Computed values

VMoSn3Te10 (space group Cm); BLYP; density of states within about 0.4 eV of the Fermi energy 0.625 states/eV per atom; spin polarization ratio near the Fermi energy 11.18 %; largest on-site spin moment 1.252 μB
Cu2MoSe4 (space group I-42m), sheet, 3 layers; rVV10; EA 4.5 eV
rubidium bisulfide(010) surface (space group P2$_{1}$/m), film thickness 5.0 Å; evGW0@r2SCAN (remark: doubtful); theoretical minimum direct band gap 6.745 eV
CaLaCuSSe2 (space group Cmcm), neutral S vacancy, 36-atom cell; LDA; theoretical max. energy gap near E$_{F}$ 0.403 eV; theoretical HOMO-LUMO energy gap ΔE$_{HL}$ 0.113 eV